formula	symmetry	system	theory	result
trigonal Mn2LiF9	#150	-	DFT (r2SCAN)	ρ_calc 3.42 g cm⁻³; formation energy with respect to competing phases -15 meV atom⁻¹; cohesive energy 4.06 eV per atom
monoclinic SnCa3O4	#11	-	DFT (r2SCAN)	volume per atom 14.7 Å³/atom
rhombohedral Zn2MnAs2	#166	double counting: following, bands: r2scan, kelvin: 600	r2SCAN+DMFT at 600 K, paramagnetic	largest long-lived local moment of the paramagnet along a single axis from dynamical mean-field theory 4.75 Bohr magnetons; max. local √⟨m_z²⟩ (DMFT) 4.77 Bohr magnetons
tetragonal BeCo2 (101)	#140	-	DFT-PBEsol	work function Φ 4.72 eV